First-principles data

- cubic silicon (space group Fd-3m), (311) surface plane, 18.0 Å thick slab, stepped cut, 7.69 × 13.33 Å surface cell, γ = 73°: r2SCAN meta-GGA (remark: on a k-mesh that may miss the band edges) calculated electronic gap of the slab including its surface bands 0.31 eV